Q: What does PBE give for the Al2NiPt (110) surface (space group Pmmm) (t_film = 8.5 Å)?
A: The γ_surf is 1.2 J/m2.